{"compound": "AsH₃ adsorbed on OH-terminated amorphous InGaZnO₄ (6.9 OH nm⁻²)", "system": "intact molecule, surface coverage 0.86 nm^-2", "method": "r²SCAN+rVV10", "remark": "one small patch, and a learned potential made the glass; the surface is metastable, as it has a lower form", "shortest bond from adsorbate As to surface Ga [angstrom]": 3.03, "maximum adsorption-induced As–H bond length change [angstrom]": -0.011}
{"compound": "gas-phase reaction [AlH2(vinyl)]2 → 2 AlH2(vinyl)", "method": "ωB97M(2)//PBE0-D3(BJ)", "remark": "not checked against measurements", "enthalpy change of dissociation at 298 K [kJ/mol]": 129.9}
{"compound": "InGaZnO4 (R3m) with Al on 25% of the Zn sites (3.1×10²¹ cm⁻³)", "system": "crystal with Ga and Zn in separate layers, periodic array of neutral dopants, at the undoped r2SCAN lattice, no spin-orbit coupling", "method": "DFT (r2SCAN)", "remark": "not checked against measurements", "E_F − E_CBM of the pure host at equal electron concentration with a homogeneous compensating background charge [eV]": 1.997}
{"compound": "amorphous HfO2 between W(110) electrodes", "system": "W atom (bonded to 1 O at 2.18 Å, 10 W at 2.65 to 3.22 Å and 1 Hf at 3.69 Å; in the electrode's outer plane) in a stack", "method": "r²SCAN ΔSCF", "remark": "atoms' shifts narrowly missed their lab check; one small model of the interface; the stack has a lower, rebuilt form", "tungsten 4f7/2 photoelectron binding energy E_b below the Fermi level, calibrated to one experimental reference line [eV]": 31.22, "W 4f binding energy shift relative to the average peak position in the electrode interior [eV]": 0.14}